Relaxed structures from a DFT study of these cases:
- an O vacancy with 2 N in place of 2 O beside it near the interface of Al2SiO5 on GaN(0001)
- an O vacancy near the interface of Al2SiO5 on GaN(0001)

They can include metastable forms and reference structures, such as a clean host or a free molecule. Learned potentials proposed many of the starting structures, and made any amorphous part.

A periodic cell (Al30Ga75H4N77O73Si15, charge -2), relaxed in r2SCAN:
274
Lattice="11.4785 0 0 -0.4415 11.47 0 0.5053 -0.5656 23.5528" pbc="T T T"
N 3.576 0.905 0.044
N 7.231 8.586 0.017
N 0.461 1.655 0.065
N 2.695 3.951 0.093
N 8.074 5.535 0.074
N 10.291 7.834 0.08
N 0.983 10.116 0.065
N 9.37 10.863 0.073
Ga 8.442 0.716 0.492
Ga 5.371 1.478 0.518
Ga 7.566 3.713 0.543
Ga 10.675 2.989 0.646
Ga 4.511 4.492 0.586
Ga 1.415 5.281 0.637
Ga 9.869 5.992 0.615
Ga 6.696 6.815 0.617
Ga 3.63 7.505 0.554
Ga 5.847 9.806 0.563
Ga 2.812 10.535 0.602
Ga 2.233 2.18 0.693
Ga 0.588 8.313 0.677
Ga 8.921 9.068 0.706
Ga -0.344 11.372 0.718
N 8.454 0.681 2.479
N 5.384 1.436 2.495
N 7.586 3.731 2.516
N 3.61 7.545 2.548
N 5.838 9.868 2.532
N 2.284 2.182 2.62
N 10.677 2.972 2.594
N 4.504 4.485 2.559
N 1.419 5.28 2.588
N 9.815 6.028 2.571
N 6.715 6.798 2.579
N 0.556 8.321 2.605
N 8.935 9.093 2.628
N 2.751 10.608 2.564
N -0.358 11.371 2.638
Ga 6.702 0.176 3.178
Ga 3.635 0.917 3.21
Ga 8.896 2.46 3.177
Ga 5.825 3.218 3.178
Ga 2.747 3.986 3.205
Ga 11.132 4.756 3.219
Ga 8.034 5.513 3.186
Ga 4.941 6.272 3.183
Ga 1.878 7.046 3.242
Ga 10.26 7.808 3.228
Ga 7.145 8.581 3.202
Ga 4.072 9.327 3.184
Ga 0.995 10.109 3.238
Ga 9.333 10.893 3.221
Ga 0.516 1.697 3.252
N 6.7 0.181 5.138
N 8.904 2.463 5.129
N 5.822 3.225 5.135
N 8.033 5.518 5.14
N 4.936 6.277 5.141
N 7.139 8.588 5.149
N 4.061 9.343 5.146
N 3.623 0.931 5.165
N 0.524 1.7 5.193
N 2.74 3.985 5.16
N 11.131 4.755 5.16
N 1.86 7.052 5.18
N 10.252 7.826 5.17
N 0.979 10.12 5.18
N 9.341 10.898 5.165
Ga 11.558 -0.088 5.817
Ga 8.457 0.699 5.81
Ga 5.381 1.458 5.814
Ga 2.299 2.208 5.82
Ga 10.662 2.975 5.797
Ga 7.582 3.733 5.791
Ga 4.505 4.498 5.808
Ga 1.421 5.261 5.801
Ga 9.801 6.031 5.781
Ga 6.697 6.795 5.779
Ga 3.634 7.558 5.805
Ga 0.545 8.335 5.814
Ga 8.904 9.1 5.78
Ga 5.819 9.864 5.796
Ga 2.749 10.618 5.824
N 10.658 2.98 7.738
N 7.58 3.738 7.73
N 1.425 5.265 7.738
N 9.812 6.039 7.713
N 6.687 6.802 7.719
N 3.629 7.557 7.746
N 8.901 9.107 7.718
N 5.813 9.867 7.744
N 11.55 -0.089 7.766
N 8.451 0.71 7.755
N 5.369 1.474 7.762
N 2.289 2.209 7.776
N 4.498 4.499 7.762
N 0.557 8.352 7.755
N 2.744 10.624 7.78
Ga 8.026 5.526 8.349
Ga 10.247 7.842 8.324
Ga 6.679 0.188 8.384
Ga 3.62 0.938 8.436
Ga 0.5 1.71 8.381
Ga 8.897 2.5 8.447
Ga 2.735 4.001 8.428
Ga 11.137 4.758 8.359
Ga 4.936 6.278 8.418
Ga 1.869 7.046 8.39
Ga 7.141 8.58 8.376
Ga 4.06 9.325 8.426
Ga 0.976 10.137 8.435
Ga 9.32 10.888 8.386
Ga 5.839 3.256 8.465
N 8.051 5.571 10.239
N 10.272 7.869 10.241
N 6.646 0.196 10.323
N 0.479 1.709 10.317
N 11.148 4.763 10.295
N 1.867 7.044 10.317
N 7.135 8.585 10.315
N 9.279 10.896 10.326
N 3.605 0.934 10.399
N 8.913 2.503 10.397
N 5.833 3.27 10.409
N 2.704 4.007 10.391
N 4.93 6.262 10.372
N 4.061 9.295 10.367
N 0.967 10.168 10.42
Ga 9.813 6.081 10.764
Ga 11.48 -0.059 10.948
Ga 8.392 0.736 10.925
Ga 2.228 2.205 10.943
Ga 6.716 6.778 10.903
Ga 0.544 8.33 10.893
Ga 5.374 1.497 10.988
Ga 10.675 3.013 10.989
Ga 1.39 5.299 11.019
Ga 8.909 9.075 10.97
Ga 5.819 9.86 10.953
Ga 4.485 4.497 11.052
Ga 3.614 7.523 11.092
Ga 2.783 10.594 11.078
Ga 7.632 3.855 11.36
H 9.113 9.017 12.49
O 9.906 6.009 12.607
O 6.877 6.548 12.734
O 0.826 8.162 12.691
O 6.051 10.023 12.741
O 11.068 0.271 12.759
O 8.129 0.767 12.824
O 2.087 2.029 12.785
O 3.277 10.338 12.814
O 5.308 1.625 12.893
O 11.087 3.194 12.862
O 4.128 4.127 12.898
O 1.143 5.445 12.92
O 3.559 7.063 12.858
Al 8.348 5.637 13.405
Al 10.991 4.907 13.54
Al 3.685 2.163 13.632
Al 9.523 0.058 13.684
Al 0.375 1.723 13.668
Al 2.185 6.628 13.796
Al 6.729 1.251 13.894
Si 0.544 8.858 14.106
Si 6.493 9.905 14.243
O 1.141 10.342 14.183
O 8.188 10.041 14.302
Si 2.764 10.707 14.293
Si 4.261 4.71 14.428
Al 6.38 6.983 14.411
N 9.269 4.495 14.541
O 3.458 0.773 14.627
O 10.03 1.334 14.726
O 8.165 7.021 14.71
O 10.551 8.69 14.653
O 5.573 5.507 14.843
O 1.419 7.753 15.021
O 6.016 8.571 14.957
O 6.464 -0.226 15.098
N 7.388 2.393 15.107
Al 9.152 2.758 15.128
O 3.973 3.221 15.1
O 2.985 5.532 15.104
Al 8.915 8.563 15.149
O 0.977 1.791 15.271
O 11.335 5.654 15.355
O 3.333 9.979 15.627
Si 9.906 5.063 15.992
Al 0.436 7.028 16.361
Si 6.725 2.46 16.61
O 10.196 3.542 16.63
Al 1.162 0.853 16.665
O 5.27 1.664 16.674
O 8.819 9.202 16.713
Al 3.603 2.461 16.762
O 0.817 10.583 16.751
Al 6.182 -0.036 16.964
Al 2.858 5.101 17.003
O 9.469 6.202 17.005
O 1.851 3.575 17.057
Al 2.855 10.636 17.184
O 2.82 0.955 17.301
O 6.835 3.861 17.36
O 1.597 6.293 17.424
O 11.317 8.204 17.481
O 7.39 1.24 17.598
Al 11.7 3.211 17.623
O 4.141 3.944 17.704
O 3.946 6.62 17.697
O 6.687 6.771 17.741
O 6.652 10.015 17.876
O 11.564 1.446 17.988
Si 0.529 9.544 17.966
Si 8.261 9.626 18.133
O 4.403 10.851 18.055
O 2.172 9.168 18.191
Al 8.365 6.652 18.327
Al 2.517 7.429 18.475
Al 5.655 4.071 18.63
Si 5.327 6.886 18.557
O 8.874 11.014 18.705
O 11.238 4.133 19.041
O 8.382 8.287 19.073
Al 10.797 0.284 19.17
Al 5.436 10.022 19.237
O 11.406 10.362 19.175
O 4.902 8.283 19.308
Al 7.55 1.615 19.364
O 9.119 2.507 19.431
O 8.742 5.25 19.365
Si 9.73 4.038 19.627
O 5.406 5.57 19.584
O 6.224 2.77 19.677
O 6.944 0.058 20.034
O 2.091 6.964 20.04
O 10.718 0.923 20.915
O 5.31 9.957 21.121
O 1.432 2.56 21.325
O 10.161 3.775 21.255
O 2.33 4.711 21.307
O 1.803 -0.372 21.365
O 7.678 1.913 21.374
O 4.61 2.576 21.431
O 9.4 7.237 21.352
O 6.342 7.454 21.352
O 2.905 8.979 21.407
O 7.995 9.846 21.379
Al 9.449 2.11 21.515
Si 6.253 2.882 21.495
O 6.689 4.435 21.529
Al 5.664 5.833 21.523
O 0.338 6.03 21.491
Si 2.394 6.343 21.491
O 4.041 6.635 21.526
O 0.209 8.658 21.46
Si 6.699 10.774 21.514
Al 0.467 4.211 21.582
Al 7.933 8.113 21.617
Al 4.592 8.383 21.559
Al 0.839 0.98 21.748
Al 3.059 3.192 21.796
Si 1.513 9.578 21.841
Si 10.888 7.304 21.877
H 4.03 0.345 22.576
H 8.543 4.986 22.606
H 9.879 10.231 22.606
N 7.149 -0.366 23.285
N 9.462 1.92 23.433
N 6.311 2.661 23.431
N 2.312 6.504 23.39
N 11.687 4.158 23.519
N 5.472 5.693 23.545
N 4.62 8.707 23.52

A periodic cell (Al30Ga75H4N77O73Si15, charge +1, net moment 1 μB), relaxed in r2SCAN:
274
Lattice="11.4785 0 0 -0.4415 11.47 0 0.5053 -0.5656 23.5528" pbc="T T T"
N 3.577 0.888 0.043
N 7.223 8.575 0.047
N 0.466 1.638 0.065
N 2.706 3.932 0.086
N 8.075 5.52 0.086
N 10.28 7.82 0.078
N 0.971 10.104 0.064
N 9.361 10.848 0.079
Ga 8.435 0.698 0.495
Ga 5.37 1.467 0.513
Ga 7.566 3.701 0.553
Ga 4.523 4.469 0.571
Ga 1.422 5.263 0.63
Ga 9.872 5.979 0.616
Ga 6.699 6.796 0.63
Ga 3.629 7.479 0.562
Ga 5.836 9.796 0.579
Ga 2.801 10.518 0.6
Ga 2.237 2.164 0.686
Ga 10.686 2.972 0.655
Ga 0.581 8.297 0.672
Ga 8.923 9.054 0.716
Ga -0.349 11.359 0.718
N 8.458 0.664 2.491
N 5.387 1.422 2.502
N 7.591 3.717 2.534
N 5.839 9.852 2.549
N 2.288 2.167 2.62
N 10.683 2.955 2.61
N 4.512 4.467 2.561
N 1.425 5.264 2.591
N 9.819 6.013 2.583
N 6.722 6.781 2.597
N 3.615 7.525 2.559
N 0.557 8.304 2.608
N 8.939 9.076 2.643
N 2.751 10.59 2.569
N -0.356 11.355 2.643
Ga 6.705 0.16 3.172
Ga 3.636 0.898 3.197
Ga 0.525 1.677 3.244
Ga 8.902 2.443 3.174
Ga 5.83 3.203 3.174
Ga 2.752 3.969 3.19
Ga 11.14 4.743 3.212
Ga 8.042 5.498 3.189
Ga 4.947 6.255 3.176
Ga 1.881 7.031 3.236
Ga 10.266 7.793 3.229
Ga 7.15 8.566 3.204
Ga 4.073 9.309 3.181
Ga 0.995 10.091 3.231
Ga 9.339 10.875 3.219
N 6.71 0.159 5.147
N 3.627 0.911 5.166
N 0.535 1.679 5.2
N 8.913 2.446 5.152
N 5.832 3.21 5.154
N 2.745 3.969 5.161
N 11.14 4.742 5.169
N 8.043 5.502 5.168
N 4.949 6.266 5.15
N 1.869 7.039 5.187
N 10.261 7.811 5.187
N 7.149 8.571 5.165
N 4.069 9.326 5.157
N 0.985 10.103 5.186
N 9.354 10.875 5.176
Ga 11.569 -0.108 5.811
Ga 8.469 0.669 5.788
Ga 5.385 1.43 5.779
Ga 2.309 2.192 5.803
Ga 10.684 2.959 5.773
Ga 7.592 3.719 5.778
Ga 4.505 4.492 5.777
Ga 1.431 5.25 5.785
Ga 9.817 6.019 5.774
Ga 6.705 6.785 5.772
Ga 3.642 7.543 5.798
Ga 0.556 8.322 5.809
Ga 8.913 9.082 5.782
Ga 5.826 9.842 5.789
Ga 2.752 10.597 5.811
N 5.374 1.441 7.747
N 10.69 2.964 7.739
N 1.432 5.258 7.738
N 9.83 6.028 7.737
N 6.705 6.792 7.744
N 8.91 9.087 7.743
N 11.563 -0.107 7.782
N 8.472 0.674 7.757
N 2.303 2.196 7.782
N 7.593 3.722 7.787
N 4.5 4.501 7.753
N 3.649 7.539 7.757
N 0.572 8.34 7.767
N 5.828 9.847 7.756
N 2.75 10.599 7.785
Ga 8.95 2.44 8.348
Ga 11.16 4.744 8.347
Ga 8.053 5.549 8.297
Ga 10.272 7.838 8.323
Ga 6.695 0.165 8.359
Ga 3.624 0.907 8.405
Ga 0.523 1.683 8.371
Ga 5.788 3.219 8.351
Ga 2.739 3.997 8.395
Ga 4.953 6.271 8.419
Ga 1.885 7.037 8.382
Ga 7.152 8.572 8.391
Ga 4.071 9.31 8.418
Ga 0.987 10.121 8.44
Ga 9.345 10.858 8.392
N 6.672 0.192 10.303
N 0.491 1.696 10.336
N 11.171 4.746 10.305
N 8.081 5.54 10.29
N 1.891 7.034 10.319
N 10.291 7.853 10.253
N 3.621 0.917 10.381
N 8.949 2.471 10.389
N 5.803 3.245 10.376
N 2.731 4.007 10.368
N 4.975 6.249 10.398
N 7.149 8.555 10.362
N 4.078 9.286 10.37
N 9.299 10.879 10.36
N 0.971 10.161 10.453
Ga 7.595 3.757 10.586
Ga 9.88 6.076 10.773
Ga 8.406 0.681 10.939
Ga 2.268 2.204 10.873
Ga 0.573 8.316 10.91
Ga 11.49 -0.068 10.989
Ga 5.374 1.438 10.967
Ga 10.723 3.01 10.992
Ga 1.424 5.295 11.012
Ga 6.73 6.771 10.972
Ga 8.932 9.053 10.997
Ga 5.825 9.857 10.953
Ga 4.467 4.517 11.061
Ga 3.633 7.521 11.09
Ga 2.794 10.577 11.08
H 9.104 8.924 12.513
O 9.987 6.028 12.627
O 2.157 2.129 12.732
O 0.893 8.124 12.715
O 6.067 10.263 12.718
O 11.047 0.383 12.82
O 8.194 0.885 12.82
O 7.007 6.415 12.807
O 3.33 10.369 12.808
O 5.357 1.684 12.864
O 11.059 3.189 12.902
O 4.18 4.138 12.908
O 1.187 5.423 12.917
O 3.603 7.047 12.854
Al 0.57 1.772 13.529
Al 3.752 2.243 13.611
Al 11.062 4.905 13.561
Al 8.554 6.011 13.614
Al 9.519 0.107 13.758
Al 6.724 1.166 13.844
Al 2.184 6.685 13.769
Si 0.564 8.89 14.102
O 1.161 10.374 14.113
Si 6.476 9.936 14.207
O 8.157 10.058 14.252
Si 2.776 10.757 14.269
Si 4.241 4.758 14.445
Al 6.364 6.991 14.456
O 3.408 0.844 14.555
N 9.177 4.553 14.552
O 10.537 8.791 14.562
O 8.158 7.242 14.823
O 5.899 8.596 14.808
O 5.566 5.525 14.876
O 1.413 7.783 15.031
O 6.473 -0.198 15.101
O 9.67 1.176 15.079
N 7.37 2.397 15.102
O 3.982 3.26 15.108
O 2.963 5.569 15.093
O 0.741 1.739 15.211
Al 9.186 2.803 15.211
O 11.307 5.671 15.331
Al 8.975 8.768 15.257
O 3.335 10.056 15.614
Si 9.883 5.1 16.012
Al 0.477 7.015 16.368
Al 1.067 0.835 16.623
O 5.207 1.643 16.648
O 10.201 3.574 16.599
Si 6.639 2.438 16.663
O 8.898 9.586 16.731
O 0.773 10.568 16.699
Al 3.539 2.479 16.77
Al 6.117 -0.066 16.98
O 1.832 3.572 16.982
Al 2.861 5.113 17.034
O 9.428 6.234 16.998
O 2.74 0.962 17.224
Al 2.784 10.643 17.181
O 6.752 3.883 17.287
O 11.241 8.2 17.385
O 7.355 1.231 17.547
O 1.599 6.296 17.451
Al 11.704 3.225 17.642
O 4.1 3.917 17.747
O 3.948 6.601 17.676
O 6.693 6.815 17.745
Si 0.44 9.534 17.916
O 6.606 10.035 17.89
O 11.535 1.465 17.968
O 4.333 10.846 18.061
O 2.088 9.164 18.17
Si 8.241 9.767 18.173
Al 8.366 6.696 18.362
Al 2.548 7.453 18.503
Si 5.322 6.886 18.552
Al 5.638 4.057 18.655
O 9.16 -0.279 18.846
O 11.227 4.172 19.016
O 8.438 8.369 18.979
O 11.252 10.356 19.086
Al 10.743 0.348 19.185
O 9.138 2.524 19.337
O 4.833 8.278 19.273
Al 5.364 10.025 19.265
Al 7.627 1.534 19.358
O 8.74 5.266 19.354
O 6.291 2.745 19.633
Si 9.721 4.042 19.617
O 5.411 5.569 19.572
O 2.09 6.944 20.041
O 6.829 0.062 20.053
O 10.726 0.944 20.929
O 5.272 9.921 21.138
O 10.161 3.76 21.239
O 1.78 -0.404 21.326
O 7.725 1.893 21.34
O 1.447 2.547 21.317
O 2.318 4.704 21.316
O 9.373 7.251 21.342
O 6.335 7.447 21.342
O 4.635 2.614 21.381
O 0.188 8.647 21.449
O 2.886 8.938 21.424
O 7.952 9.833 21.359
Si 6.287 2.871 21.457
O 6.716 4.426 21.505
Al 5.675 5.817 21.529
O 0.314 6.018 21.489
Si 2.396 6.334 21.497
O 4.045 6.609 21.531
Si 6.655 10.756 21.517
Al 9.474 2.106 21.57
Al 0.47 4.204 21.59
Al 4.574 8.357 21.6
Al 0.856 0.968 21.746
Al 7.91 8.111 21.678
Al 3.073 3.188 21.783
Si 1.494 9.557 21.838
Si 10.866 7.294 21.869
H 4.033 0.321 22.575
H 8.539 4.971 22.617
H 9.878 10.214 22.611
N 7.138 -0.385 23.291
N 6.325 2.641 23.411
N 2.31 6.488 23.396
N 9.465 1.908 23.464
N 11.688 4.141 23.526
N 5.482 5.676 23.548
N 4.613 8.685 23.543

A periodic cell (Al30Ga75H4N77O73Si15, charge -1, net moment 1 μB), relaxed in r2SCAN:
274
Lattice="11.4785 0 0 -0.4415 11.47 0 0.5053 -0.5656 23.5528" pbc="T T T"
N 3.577 0.894 0.045
N 7.228 8.579 0.043
N 0.467 1.645 0.068
N 2.703 3.94 0.094
N 8.077 5.526 0.08
N 10.287 7.826 0.08
N 0.978 10.108 0.065
N 9.367 10.854 0.076
Ga 8.44 0.709 0.488
Ga 5.371 1.47 0.519
Ga 7.568 3.703 0.544
Ga 10.68 2.978 0.65
Ga 4.52 4.477 0.58
Ga 1.423 5.271 0.64
Ga 9.872 5.984 0.619
Ga 6.698 6.801 0.627
Ga 3.634 7.49 0.559
Ga 5.841 9.802 0.575
Ga 2.808 10.523 0.602
Ga 2.238 2.17 0.692
Ga 0.586 8.303 0.676
Ga 8.925 9.06 0.716
Ga -0.346 11.364 0.719
N 8.455 0.669 2.481
N 5.384 1.424 2.5
N 7.587 3.719 2.523
N 5.837 9.855 2.544
N 2.285 2.171 2.622
N 10.678 2.96 2.6
N 4.507 4.472 2.561
N 1.421 5.268 2.593
N 9.816 6.017 2.578
N 6.717 6.784 2.589
N 3.612 7.53 2.555
N 0.556 8.307 2.608
N 8.936 9.08 2.639
N 2.75 10.594 2.567
N -0.359 11.359 2.64
Ga 6.702 0.164 3.177
Ga 3.634 0.903 3.206
Ga 0.518 1.683 3.249
Ga 8.897 2.447 3.175
Ga 5.826 3.206 3.177
Ga 2.749 3.973 3.202
Ga 11.134 4.745 3.219
Ga 8.037 5.5 3.189
Ga 4.943 6.258 3.184
Ga 1.879 7.034 3.242
Ga 10.262 7.795 3.232
Ga 7.145 8.568 3.206
Ga 4.071 9.313 3.185
Ga 0.993 10.096 3.236
Ga 9.333 10.882 3.221
N 6.7 0.163 5.142
N 8.904 2.447 5.136
N 5.821 3.21 5.142
N 4.939 6.263 5.149
N 3.62 0.914 5.165
N 0.524 1.684 5.195
N 2.739 3.971 5.162
N 11.13 4.742 5.167
N 8.034 5.503 5.15
N 1.862 7.038 5.186
N 10.252 7.809 5.18
N 7.139 8.569 5.158
N 4.06 9.327 5.153
N 0.977 10.104 5.183
N 9.342 10.881 5.169
Ga 11.558 -0.104 5.815
Ga 8.457 0.679 5.802
Ga 5.378 1.439 5.8
Ga 2.299 2.193 5.814
Ga 10.666 2.96 5.788
Ga 7.582 3.718 5.785
Ga 4.502 4.486 5.802
Ga 1.422 5.247 5.798
Ga 9.801 6.016 5.785
Ga 6.699 6.778 5.782
Ga 3.636 7.542 5.806
Ga 0.547 8.321 5.813
Ga 8.904 9.085 5.78
Ga 5.818 9.845 5.794
Ga 2.746 10.602 5.819
N 10.662 2.964 7.737
N 7.578 3.719 7.741
N 1.423 5.25 7.741
N 9.807 6.023 7.731
N 6.693 6.778 7.736
N 8.898 9.088 7.724
N 5.814 9.844 7.748
N 11.548 -0.107 7.771
N 8.45 0.686 7.755
N 5.361 1.45 7.755
N 2.287 2.194 7.776
N 4.493 4.488 7.764
N 3.635 7.536 7.754
N 0.558 8.336 7.76
N 2.74 10.605 7.78
Ga 8.027 5.507 8.346
Ga 10.25 7.832 8.321
Ga 6.675 0.167 8.37
Ga 3.611 0.917 8.429
Ga 0.503 1.691 8.376
Ga 8.907 2.469 8.406
Ga 5.818 3.229 8.42
Ga 2.73 3.984 8.421
Ga 11.141 4.742 8.354
Ga 4.941 6.262 8.428
Ga 1.872 7.03 8.388
Ga 7.141 8.56 8.379
Ga 4.056 9.309 8.421
Ga 0.975 10.121 8.436
Ga 9.321 10.866 8.386
N 10.27 7.856 10.242
N 6.637 0.179 10.311
N 0.473 1.694 10.317
N 11.151 4.75 10.299
N 8.055 5.526 10.28
N 1.873 7.029 10.318
N 7.135 8.548 10.326
N 9.274 10.876 10.335
N 3.593 0.917 10.394
N 8.922 2.473 10.378
N 5.808 3.242 10.382
N 2.705 3.989 10.389
N 4.949 6.243 10.397
N 4.056 9.28 10.364
N 0.962 10.153 10.427
Ga 9.837 6.071 10.759
Ga 8.379 0.699 10.919
Ga 2.222 2.189 10.947
Ga 6.722 6.759 10.949
Ga 0.549 8.315 10.896
Ga 5.813 9.838 10.939
Ga 11.478 -0.074 10.956
Ga 5.353 1.457 10.985
Ga 10.69 3.001 10.986
Ga 1.401 5.287 11.018
Ga 8.906 9.057 10.982
Ga 7.594 3.768 11.076
Ga 4.468 4.487 11.058
Ga 3.617 7.515 11.094
Ga 2.779 10.577 11.083
H 9.07 8.956 12.504
O 9.978 6.076 12.609
O 0.865 8.156 12.693
O 6.076 10.035 12.715
O 11.047 0.289 12.756
O 8.101 0.814 12.806
O 2.069 2.054 12.79
O 6.977 6.501 12.796
O 3.307 10.355 12.812
O 5.291 1.649 12.876
O 11.068 3.221 12.862
O 4.142 4.144 12.905
O 1.172 5.446 12.918
O 3.589 7.073 12.864
Al 11.031 4.922 13.541
Al 3.669 2.19 13.636
Al 8.518 5.984 13.566
Al 9.496 0.121 13.674
Al 0.347 1.738 13.682
Al 2.198 6.656 13.789
Al 6.697 1.267 13.893
Si 0.559 8.882 14.095
Si 6.472 9.934 14.229
O 1.155 10.365 14.15
O 8.168 10.11 14.299
Si 2.777 10.726 14.288
Si 4.256 4.732 14.441
N 9.228 4.592 14.523
Al 6.361 7.014 14.457
O 3.463 0.793 14.621
O 10.546 8.751 14.59
O 10.015 1.421 14.675
O 8.165 7.221 14.807
O 5.561 5.539 14.864
O 5.961 8.61 14.935
O 1.415 7.77 15.017
O 6.433 -0.2 15.08
N 7.36 2.432 15.08
Al 9.114 2.828 15.093
O 3.969 3.241 15.106
O 2.978 5.553 15.105
Al 8.963 8.751 15.229
O 0.963 1.79 15.277
O 11.342 5.657 15.351
O 3.326 9.991 15.623
Si 9.905 5.087 15.997
Al 0.475 7.019 16.362
Si 6.713 2.472 16.6
O 10.182 3.551 16.575
Al 1.156 0.851 16.669
O 5.259 1.671 16.669
O 8.936 9.517 16.734
O 0.817 10.581 16.733
Al 3.591 2.467 16.771
Al 6.16 -0.025 16.964
O 1.85 3.582 17.041
Al 2.868 5.104 17.024
O 9.457 6.22 17.002
Al 2.836 10.633 17.185
O 2.811 0.956 17.301
O 6.823 3.874 17.345
O 1.612 6.3 17.44
O 11.293 8.203 17.424
O 7.389 1.246 17.566
Al 11.692 3.215 17.592
O 4.136 3.936 17.726
O 3.958 6.614 17.696
O 6.701 6.8 17.746
Si 0.494 9.539 17.939
O 6.65 10.034 17.878
O 11.551 1.455 17.977
O 4.387 10.842 18.048
O 2.138 9.166 18.193
Si 8.273 9.734 18.164
Al 8.377 6.677 18.343
Al 2.54 7.44 18.492
Al 5.664 4.056 18.641
Si 5.337 6.885 18.559
O 9.226 -0.334 18.831
O 11.217 4.155 18.984
O 8.441 8.341 18.994
O 11.324 10.354 19.127
Al 10.781 0.323 19.185
Al 5.417 10.025 19.243
Al 7.59 1.568 19.346
O 4.888 8.28 19.302
O 9.129 2.517 19.417
O 8.745 5.268 19.37
Si 9.732 4.048 19.616
O 5.424 5.566 19.581
O 6.263 2.751 19.666
O 6.877 0.059 20.041
O 2.095 6.952 20.044
O 10.736 0.938 20.927
O 5.29 9.94 21.133
O 10.181 3.775 21.24
O 1.796 -0.39 21.346
O 1.446 2.556 21.329
O 2.327 4.709 21.319
O 9.386 7.254 21.349
O 7.7 1.885 21.369
O 4.625 2.59 21.412
O 6.346 7.447 21.354
O 2.897 8.951 21.421
O 7.968 9.837 21.37
Al 9.463 2.113 21.52
Si 6.275 2.868 21.474
O 6.709 4.422 21.525
Al 5.678 5.819 21.523
O 0.326 6.025 21.492
Si 2.403 6.34 21.497
O 4.051 6.619 21.528
O 0.2 8.653 21.456
Si 6.674 10.769 21.515
Al 0.476 4.209 21.601
Al 4.589 8.368 21.574
Al 7.921 8.114 21.67
Al 0.855 0.975 21.752
Al 3.071 3.191 21.793
Si 1.506 9.566 21.841
Si 10.878 7.3 21.874
H 4.033 0.332 22.577
H 8.543 4.977 22.612
H 9.881 10.22 22.608
N 7.144 -0.378 23.291
N 9.468 1.916 23.439
N 6.319 2.647 23.426
N 2.315 6.495 23.395
N 11.691 4.15 23.53
N 5.479 5.681 23.547
N 4.619 8.693 23.531
